When scheelite LaNbO4 is calculated with DFT (PBEsol), the ω_max(Γ) of the simulation cell is 794.4 cm⁻¹.

When PtAu2 [P-3m1] is calculated with EAM (force field), the ω_max(Γ) of the simulation cell is 137.9 cm⁻¹.

We ran DFT (PBEsol) on MgAg2SiSe4 [I-42m, tetragonal] and found that its ω_max(Γ) of the simulation cell is 403.1 cm⁻¹, its GH is 14.74 GPa, its VRH Young's modulus is 40.70 GPa, its C11 is 69.16 GPa, its C12 is 51.24 GPa and its C13 is 49.72 GPa.

When Hf2MoC3 [C2/m, monoclinic] is calculated with MACE-MPA-0 (machine-learned potential), the ω_max(Γ) of the simulation cell is 676.7 cm⁻¹.

When Ga3NSb2 [Cm, monoclinic] is calculated with r2SCAN meta-GGA, the ω_max(Γ) of the simulation cell is 593.0 cm⁻¹.

We ran optPBE-vdW on RbSnInBr4Cl2 [C2, monoclinic] and found that its ω_max(Γ) of the simulation cell is 219.4 cm⁻¹.

When Sc2BrCl5 [P1, triclinic] is calculated with HSE06+D3, the ω_max(Γ) of the simulation cell is 355.0 cm⁻¹ and the mixing energy relative to ScBr3 and ScCl3 in the R-3 structure is 1.754 meV atom⁻¹.

When CuAu5As2 [I4/mmm, tetragonal] is calculated with r2SCAN meta-GGA, the ω_max(Γ) of the simulation cell is 298.4 cm⁻¹.

We ran DFT (PBEsol) on MnO [Cmc21] (-1% biaxial strain in the (001) plane) (remark: doubtful: it relaxed to a cell whose proportions differ from the given one's by over 8%) and found that its ω_max(Γ) of the simulation cell is 507.9 cm⁻¹, its largest on-site spin moment is 3.688 μ_B, its strain energy is 0.691 meV atom⁻¹ and its mean biaxial stress (tension positive) is -0.898 GPa. Measurements on unstrained MnO (phase not stated) find an ordered moment of 4.58 μB (for Mn, type-II antiferromagnetic phase).

When K2CuAs [Cmcm] is calculated with optB88-vdW, the ω_max(Γ) of the simulation cell is 262.7 cm⁻¹.

We ran DFT (PBEsol) on AgScO2 [P6_3/mmc, hexagonal] and found that its ω_max(Γ) of the simulation cell is 671.8 cm⁻¹.

When VSn3O8 [Immm, orthorhombic] is calculated with HSE06 hybrid DFT, the ω_max(Γ) of the simulation cell is 800.9 cm⁻¹ and the largest on-site spin moment is 0.891 μ_B.